With DFT-HSE06, we obtain for BaCrO3 (space group P4/mbm, tetragonal) a calculated least direct gap of 2.00 eV.

Calculations on SrCaMoTe4 (space group Pnma, orthorhombic) with DFT-r2SCAN yield a calculated least direct gap of 0.63 eV.

Calculations on Ta2NbO8 (space group P2) with DFT-HSE06 yield a calculated least direct gap of 4.29 eV.

Calculations on Fe3O2(BO3) (space group P2/m, monoclinic) with r2SCAN+U yield a calculated least direct gap of 0.71 eV.

Calculations on AlGe2N3 (space group Pca2_1, orthorhombic) with DFT-r2SCAN yield a calculated least direct gap of 2.26 eV.

With r2SCAN+rVV10, we obtain for CuInXeBr4 (space group C2/c) a calculated least direct gap of 1.50 eV.

With DFT-r2SCAN, we obtain for SbB2O2F5 (space group P-1, triclinic) a calculated least direct gap of 5.85 eV.

Calculations on RbLiFe2O4 (space group P21/c) with r2SCAN+U yield a calculated least direct gap of 3.48 eV.